Calculated properties

| Compound | Case | Theory | Remark | Forward activation barrier from the adsorbed reactant [eV] |
|---|---|---|---|---|
| dissociation of Zn(acac)* into Zn* and acac* on Rh(111) | acac: acetylacetonate | optB88-vdW//rev-vdW-DF2 | the same calculation in rev-vdW-DF2 missed its lab check | 0.43 |